Computed values

Crystal	System	Functional	Remark	Result
amorphous indium gallium zinc oxide with an atomic ratio of In:Ga:Zn = 1:1:2	O atom (bonded to 1 In, 1 Ga and 1 Zn at 1.85 to 2.09 Å), pristine structure from quench run 4	r2SCAN with semicore states	such values missed their lab check; a learned potential made the glass	C_Q (e²qQ/h) of ¹⁷O 5.41 MHz
InGaZnO4 (amorphous, quench rate = 3 K/ps)	Ga atom (neighbours O at 1.79, 1.84 and 1.86 Å; nearest metal Ga at 3.03 Å; 2.0 Å from the defect) at an O vacancy (charge +1; the missing O was bonded to 1 In and 2 Ga; nearest metals Ga at 1.8 Å, Ga at 2.0 Å, In at 2.5 Å, In at 3.2 Å and Ga at 3.7 Å)	HSE06 on r2SCAN geometries	not checked against measurements; a learned potential made the glass; this method's Ga and In couplings were 30 to 70% too small in two measured radicals; the isotropic part lacks core polarization; this form is never the stable one in HSE06	A_iso(⁶⁹Ga) 511 MHz; principal hyperfine parameter Aii(⁶⁹Ga), smallest by absolute value 470 MHz; intermediate-magnitude principal component of the gallium-69 hyperfine interaction 472 MHz; gallium-69 principal hyperfine parameter A of largest magnitude 591 MHz